Task: estimate the r²SCAN result for W5Cu [P4/mmm] (cell parameters taken from Nb5Cu).
Answer: resistivity at 300 K 43.2 μΩ cm

Q: What does r²SCAN give for NiAl5 [I4/mcm]?
A: The resistivity at 300 K is 14.1 μΩ cm.

Q: What does r²SCAN give for Y2CuGa [Fm-3m] (remark: doubtful: two programs disagree under PBEsol)?
A: The resistivity at 300 K is 64.0 μΩ cm.

Task: estimate the r²SCAN result for V2Mo3 [R-3m].
Answer: resistivity at 300 K 7.4 μΩ cm

Task: estimate the GGA-PBEsol result for CaMg2Au2 [I4/mmm].
Answer: resistivity at 300 K 8.6 μΩ cm

Q: What does r²SCAN give for WTaMo4 [Cmmm]?
A: The resistivity at 300 K is 6.0 μΩ cm.

Q: What does GGA-PBEsol give for HfNb2TaC4 [Pmmm]?
A: The resistivity at 300 K is 20.9 μΩ cm.

Task: estimate the r²SCAN result for MoAl5 [R-3c].
Answer: resistivity at 300 K 20.5 μΩ cm

Q: What does GGA-PBEsol give for Ga2NP [R3m] (-2% uniaxial strain along [1-100]) (remark: doubtful)?
A: The resistivity at 300 K is 39.5 μΩ cm.

Task: estimate the r²SCAN result for Mo2N (dimolybdenum nitride) [P-31m].
Answer: resistivity at 300 K 56.3 μΩ cm

Q: What does GGA-PBEsol give for ZrNbCSi [P-3m1] (cell parameters taken from ZrNbCGe)?
A: The resistivity at 300 K is 25.5 μΩ cm.

Q: What does GGA-PBEsol give for ZrRuAuZn [Pmmm]?
A: The resistivity at 300 K is 21.5 μΩ cm.

Q: What does r²SCAN give for YGa2Si2 [P-3m1]?
A: The resistivity at 300 K is 17.7 μΩ cm.

Task: estimate the r²SCAN result for Nb5Mo3 [Pmm2].
Answer: resistivity at 300 K 7.8 μΩ cm

Q: What does r²SCAN give for BaCaCuGe [R3m]?
A: The resistivity at 300 K is 68.4 μΩ cm.

Q: What does GGA-PBEsol give for CaLaIr [P3m1] (cell parameters taken from SrLaIr) (remark: doubtful)?
A: The resistivity at 300 K is 61.0 μΩ cm.

Q: What does r²SCAN give for Ba2IrCu [R3m] (remark: doubtful)?
A: The resistivity at 300 K is 21.8 μΩ cm.

Task: estimate the GGA-PBEsol result for V2WMo2 [R-3m].
Answer: resistivity at 300 K 6.3 μΩ cm

Q: What does r²SCAN give for Hf4CN3 [P4/mmm]?
A: The resistivity at 300 K is 16.7 μΩ cm.

Q: What does r²SCAN give for LaGa3 [Pmmn]?
A: The resistivity at 300 K is 33.3 μΩ cm.

Q: What does GGA-PBEsol give for Sc2ZrAlN [P4/mmm]?
A: The resistivity at 300 K is 22.5 μΩ cm.

Q: What does r²SCAN give for Ta3Mo [P4/nmm]?
A: The resistivity at 300 K is 16.4 μΩ cm.

Q: What does GGA-PBEsol give for NbTaWMo [Cmm2]?
A: The resistivity at 300 K is 6.0 μΩ cm.

Task: estimate the r²SCAN result for Hf2Ti2CN3 [P-3m1] (on the lattice of Hf2Zr2CN3).
Answer: resistivity at 300 K 60.8 μΩ cm

Task: estimate the GGA-PBEsol result for YGaAl2 [P4/mmm].
Answer: resistivity at 300 K 11.4 μΩ cm

Task: estimate the GGA-PBEsol result for Sr2RuAgSi2 [P-4m2].
Answer: resistivity at 300 K 34.0 μΩ cm

Q: What does r²SCAN give for Be5Pd [F-43m]?
A: The resistivity at 300 K is 23.3 μΩ cm.

Task: estimate the r²SCAN result for CaAl2La [Fm-3m] (remark: doubtful: two programs disagree under PBEsol).
Answer: resistivity at 300 K 51.7 μΩ cm

Task: estimate the GGA-PBEsol result for ZnZr2Ti [P4/mmm] (remark: doubtful: it relaxed to a cell whose proportions differ from the given one's by over 8%).
Answer: resistivity at 300 K 49.9 μΩ cm

Q: What does r²SCAN give for TaInS2 [P-6m2] (+1.2% uniaxial strain along [0001])?
A: The resistivity at 300 K is 42.7 μΩ cm.

Task: estimate the r²SCAN result for CaMg6Y [P-6m2].
Answer: resistivity at 300 K 21.3 μΩ cm

Task: estimate the GGA-PBEsol result for Pt2CdCu [P4mm] (cell parameters taken from Pt2AuCu) (remark: doubtful).
Answer: resistivity at 300 K 5.4 μΩ cm